Q: What does r2SCAN+rVV10 give for the reaction Se-Se + HBr → Se-Br + H-Se of one molecule with one Se-Se bond in amorphous phase of GeSe2 (at one 2.36 Å bond picked as typical, with the attacked Se bonded to 1 Ge and 1 Se, and the leaving Se to 1 Se and 1 Ge at an angle of 101° to the bond, in the product) (remark: a learned potential made the glass)?
A: The Bader effective charge of the Se being attacked is -0.07 e, the q_Bader(leaving Se) is -0.20 e, the net atomic charge of the molecule's Br from Bader analysis is -0.23 e and the q_Bader(transferred H) is -0.02 e.